Formula & Symmetry & Theory & Remark & Energy of formation [eV per atom] \\
\hline
Al4BP5 & I-4m2, #119 & DFT (LDA) & doubtful: it includes the strain energy of another functional's geometry & -0.4 \\
CaC2N2SeS & P-1, #2 & r2SCAN+SOC & doubtful: it relaxed to a cell whose proportions differ from the given one's by over 8% & -0.5 \\
ScYO4 & Cm & BLYP & - & -3.1 \\
BaHfAs2O8 & P-3, #147 & rMS-RPBEl & - & -2.1 \\